{"formula": "amorphous HfO₂ with 6.7×10¹⁴ OH/cm²", "case": "reaction C4H4N* + H2O → pyrrole + OH* at a full inhibitor layer of pyrrole (bound by pyrrole + OH* → C4H4N* + H2O; 3.3 per nm²), 1.19 nm² cell", "xc": "rev-vdW-DF2//r2SCAN+rVV10", "remark": "r2SCAN+rVV10 missed its lab check on layers' densities and losses; one patch of a glass that a learned potential made", "reaction energy before product desorption, relative to the separated reactants [eV]": -1.12, "net reaction energy with reactants and products at infinite separation [eV]": -0.36, "E_des of the gaseous product [eV]": 0.76}
{"formula": "Si–Ge pair (neutral atoms, isolated)", "case": "lowest electronic state found, classical scattering by the repulsive part of the potential, by centre-of-mass energy", "xc": "scalar-relativistic Hartree-Fock", "remark": "not checked against measurements", "MTCS at 100 eV [Å²]": 3.18, "MTCS at 300 eV [Å²]": 1.84, "MTCS at 1000 eV [Å²]": 0.944, "MTCS at 3000 eV [Å²]": 0.437}